First-principles data

* trigonal Mg1 Pb2 S2 Se1 (P-3m1, #164), +3% isotropic strain within the (0001) plane: SevenNet-l3i5 (machine-learned potential) lowest zone-center optical phonon frequency (negative if imaginary) 37.91 1/cm